Computed values

formula; space group; system; method; remark; substitution energy [eV]
hexagonal WRh3; #194; Mg_W center, substituted fraction x = 1/6; optB88-vdW; doubtful: it includes the strain energy of another functional's geometry; -0.09
trigonal Yb2CN2O2; #164; Si_C center, substituted fraction x = 1/4; r2SCAN+SOC; doubtful: it includes the strain energy of another functional's geometry; 1.94
LaAg2Al3; P6/mmm; Zr substituting for La, 1 in 9; r2SCAN+SOC; doubtful: it includes the strain energy of another functional's geometry; 1.85
zinc-blende GaSb; F-43m; Na substituting for Ga, 1 in 16; PET-OMat-S (machine-learned potential); -; 1.27
monoclinic In8SeS7; #6; P_S center (site 1 of 7), substituted fraction x = 1/14; AM05; doubtful: it includes the strain energy of another functional's geometry; 1.92
U2Ni12P7; P-6; La substituting for U (18-fold site), 1 in 4; PBEsol; -; -0.83
orthorhombic TiV2Si6; #21; Cr_V center, substituted fraction x = 1/8; r2SCAN+rVV10; doubtful: it includes the strain energy of another functional's geometry; 0.89
monoclinic In3Ga5N8; #8; Ge_In center (site 2 of 3), substituted fraction x = 1/6; PBEsol; -; 0.19
CsSrCO3F; Amm2; Lu substituting for Sr, 1 in 4; HSE06; doubtful: it includes the strain energy of another functional's geometry; 2.69
Zn3Ga2Se6; R3; Li substituting for Zn, 1 in 9; WC; doubtful: it includes the strain energy of another functional's geometry; -0.07
monoclinic La6BiSe5; #12; Te_Se center (site 1 of 3), substituted fraction x = 1/15; PBEsol; -; 1.01
monoclinic Sr2Ti3O8; #12; In_Ti center (site 2 of 2), substituted fraction x = 1/6; r²SCAN; -; 7.10